Be₂SnGeP₄ (I4̄); Boltzmann equation in r2SCAN; share of the lattice thermal conductivity that is tunnelling between modes at 300 K by the Boltzmann equation in r2SCAN 0.15 %; ratio of the best direction's lattice thermal conductivity to the worst's at 300 K by the Boltzmann equation in r2SCAN 1.16; lattice thermal conductivity in its worst direction at 300 K by the Boltzmann equation in r2SCAN 35.71 W/(m K); mean width of the phonons, as a share of their frequency, at 300 K by the Boltzmann equation in r2SCAN 0.26 %; mean lattice thermal conductivity in r2SCAN at 300 K 39.57 W/(m K)
MgFeO₄ (Cmcm); Boltzmann equation in r2SCAN; share of the lattice thermal conductivity that is tunnelling between modes at 300 K by the Boltzmann equation in r2SCAN 3.74 %; mean width of the phonons, as a share of their frequency, at 300 K by the Boltzmann equation in r2SCAN 1.71 %